## monoclinic HfO2, interstitial Fe atom, charge +1, spin 3/2, about Ci symmetry, nucleus: O with 4 Hf at 2.17 to 2.27 Å, 2.61 Å from the atom with the most spin, mean of 2 alike
r2SCAN on HSE06 geometries results
quadrupole coupling eQVzz/h of ¹⁷O: 1.11 MHz
net spin on the atom (in its Voronoi cell): 0.021 electrons

## α-quartz SiO2 (space group P3221), Cu atom occupying a Si lattice site, charge 0, spin 3/2, about C2 symmetry, nucleus: O with 1 Si at 1.63 Å and 1 Cu at 1.78 Å, 1.78 Å from the atom with the most spin, mean of 2 alike
r2SCAN on HSE06 geometries results
quadrupole coupling eQVzz/h of ¹⁷O: -5.40 MHz
net spin on the atom (in its Voronoi cell): 0.405 electrons